DFT results

HSE06 run on zincblende BN, Cr-on-B substitution, spin magnetic moments of 3 and 4 μB in charge states 0 and -1, respectively finished: mass-weighted displacement ΔQ between the charge states (0/-1) = 0.95 amu^½ Å, largest displacement of an atom between the charge states (0/-1) = 0.10 Å
RPBE//r2SCAN+rVV10 run on Si(100)-p(2×2), bare, with buckled dimers, reaction ZrCp(NMe2)3 → Zr(C5H5)(NMe2)2* + NMe2* (dissociative adsorption), cell area 1.18 nm² (remark: not checked against measurements) finished: adsorption energy before reaction (negative if bound) = -0.77 eV, reaction energy (from the separated reactants to the product) = -0.92 eV, reaction energy (from the separated reactants to the product, at the best site found) = -1.98 eV
DD-PBE0 on HSE06 geometries run on monoclinic HfO2, W-on-Hf substitution complexed with a La-on-Hf substitution, charge 0, spin 1/2, about C1 symmetry, nucleus: O with 1 W at 1.94 Å and 2 Hf at 2.16 to 2.17 Å, 1.94 Å from the atom with the most spin finished: isotropic ¹⁷O hyperfine coupling a = 2.84 MHz, axial ¹⁷O hyperfine coupling b (A∥ = a + 2b) = -5.63 MHz, quadrupole coupling eQVzz/h of ¹⁷O = -2.82 MHz, net spin on the atom (in its Voronoi cell) = 0.034 electrons
r2SCAN run on polar o-ZrO2 with 6.25% of the cations replaced by Mg and 3.12% of the O sites left vacant as compensation, in-plane lattice fixed to the polar phase's (111) plane at 0% biaxial strain, most stable orientation of this phase, one Zr30Mg2O62 special quasirandom structure (remark: not checked against measurements) finished: shortest edge of the pseudocubic cell = 5.064 Å, middle edge of the pseudocubic cell = 5.108 Å, longest edge of the pseudocubic cell = 5.250 Å
optB86b-vdW on r2SCAN geometries run on Ta in Im-3m, no. 229, Fe dissolved (remark: the same calculation in r2SCAN missed its lab check) finished: equilibrium activation energy of diffusion as an interstitial, from its most stable site = 2.78 eV
PBEsol run on hydroxylated (101) face of α-cristobalite SiO2 with 4.9 OH nm⁻² present as single silanols, band of the O-O stretch of OH bonded to Hf and O (one mode per cell) at the reacting site after the step O-HfCl3* + H2O2 → O-HfCl2(OOH)* + HCl (earlier: HfCl4 binds at O-H and loses Cl as HCl), 1.6 nm² surface cell (remark: not checked against measurements; the product may have lower forms) finished: infrared intensity (per cell, field normal to the surface) = 28 km/mol
r2SCAN run on amorphous In-Ga-O with In:Ga = 3:1, O atom (bonded to 3 In and 1 Ga; 2.67 Å from the defect) at interstitial H (charge -1; as a hydroxyl; nearest metals In at 2.6 Å, In at 2.6 Å, In at 3.0 Å, In at 3.0 Å and Ga at 3.2 Å) (remark: not checked against measurements; a learned potential made the glass; it may ionize in a larger cell; metals trap two of the electrons, and in HSE06 such forms are almost never as stable as charge +1; includes a lasting rearrangement of the glass; without the cell's charged background, about 0.2 eV higher per unit of positive charge; with the core hole its sign may differ) finished: initial-state O 1s binding-energy shift (relative to its element's mean in the defect-free film) = -0.02 eV, initial-state O 1s binding-energy shift (relative to the same atom without the defect) = 0.06 eV
harmonic transition-state theory on rev-vdW-DF2 run on CH3CHCH2* → CH3CHCH* + H* on Al/Cu-terminated θ-CuAl2(101) (remark: this method missed its lab check on barriers) finished: log10 of the forward rate constant in s⁻¹ (200 °C) = 3.7, log10 of the forward rate constant in s⁻¹ (300 °C) = 5.3, log10 of the forward rate constant in s⁻¹ (400 °C) = 6.5, log10 of the backward rate constant in s⁻¹ (300 °C, per site at unit coverages) = 2.3, log10 of the reaction probability per collision from the gas (300 °C) = -8.6
r2SCAN-D4/SMD//B3LYP-D4 run on Ge-Si bond oxidation in SiGe (modeled as a GeH2F-SiH3 cluster) by peracetic acid (PAA) in aqueous solution, reactants plus 3 explicit H2O, etchant conc. 1 M, multistep oxidative route (remark: this method missed its lab check; ωB97M-V's barriers for Ge and SiGe are far above those from measured etch rates) finished: Gibbs energy barrier at 25 °C (largest rise from the reactants or any minimum reached first) = 77.4 kJ/mol, log10 of the Eyring rate per bond in s⁻¹ (25 °C, 1 mol/L of etchant) = -0.8
r2SCAN run on amorphous In-Ga-Zn oxide (In:Ga:Zn = 3:1:2), O atom (bonded to 1 In, 1 Ga and 2 Zn; 3.29 Å from the defect) at an O vacancy with one H 4.0 Å away (charge -1; as H on metal; the missing O was bonded to 2 In and 2 Zn; the metals nearest to the vacant site are In at 1.3 Å, In at 1.7 Å, In at 2.8 Å, Zn at 3.8 Å and Ga at 3.8 Å) (remark: not checked against measurements; a learned potential made the glass; metals trap two of the electrons, and in HSE06 such forms are almost never as stable as charge +1; without the cell's charged background, about 0.2 eV higher per unit of positive charge; with the core hole its sign may differ) finished: initial-state O 1s binding-energy shift (relative to its element's mean in the defect-free film) = 0.21 eV, initial-state O 1s binding-energy shift (relative to the same atom without the defect) = 0.10 eV
RPBE on r2SCAN geometries run on HfC in Fm-3m, Ir on C's site (remark: not checked against measurements) finished: solution energy (against bulk Ir and diamond) = 5.27 eV
r2SCAN run on non-crystalline Si3N4 with NH2 and NH, rearranged, then with added HCl at an areal density of 0.9 nm⁻², recoil ejection of Cl from the surface, primary knock-on atom Cl, 0.42 Å deeper than the outermost atom, 1 Cl–Si bond to the slab, directed along the normal toward vacuum, 1.16 nm² cell, 0 K (remark: a learned potential made the glass) finished: length of its Cl-Si bond to the surface (before the kick) = 2.08 Å, Bader charge of the kicked Cl (before the kick) = -0.79 e, mean Bader charge of the Si bonded to it (before the kick) = 3.03 e
r2SCAN+rVV10 run on initially bare Ag(111), after adsorbing 3.5 F per nm², 0.86 nm² cell finished: mean Bader charge before the modification (surface Ag bonded to 1 F of the added atoms) = -0.02 e, mean Bader charge after the modification (surface Ag bonded to 1 F of the added atoms) = 0.19 e, mean length of the intact back bonds to Ag before the modification (surface Ag bonded to 1 F of the added atoms) = 2.881 Å, mean length of the intact back bonds to Ag after the modification (surface Ag bonded to 1 F of the added atoms) = 2.885 Å
HSE06 run on an N dangling bond (backed by three Ga) with added F near the interface of SiO2 on the polar faces of GaN, 1.0 Å into the GaN from interface 2, the N face, (000-1), of GaN against SiO2 (remark: one site in one model; the site was built around H, so may be tight; a lower structure may be missing; not checked against measurements) finished: binding energy (positive if bound) relative to a free F atom (charge 0 before and after) = 2.00 eV, binding energy (positive if bound) relative to a free F atom (Fermi level at the VBM of GaN) = 2.00 eV, binding energy (positive if bound) relative to a free F atom (Fermi level at mid-gap of GaN) = 2.00 eV
r2SCAN+rVV10 run on bilayer of GaSe-type Ga2SSe (S-Ga-Ga-Se from the bottom) on SnS2 with its upper layer shifted 1/6 of the cell's long diagonal from AbC CaaC stacking, sites lettered bottom to top, anions in capitals, strained to a common lattice, AbC AbbA at 1/3 (remark: not checked against measurements) finished: energy relative to AbC AbbA stacking = 44.85 meV per unit cell, interlayer spacing between the facing atomic planes = 3.511 Å, electrostatic potential step (vacuum above minus below) = 235.5 mV
LC-ωPBE-D3(BJ)/SMD//B3LYP-D4 run on the aqueous cleavage of the Si-O bond of Si((CH2)3NH2)(OH)2-OSiH3 (a cluster model of a low-k film or a silane's monolayer) by acid hydrolysis with H3O⁺, 3 further explicit waters, etchant at 1 mol/L, associative path (remark: this method missed its lab check; a structure keeps a stray imaginary mode) finished: Gibbs energy of the first transition state relative to the separated reactants (Si-O forms, 25 °C) = 23.7 kJ/mol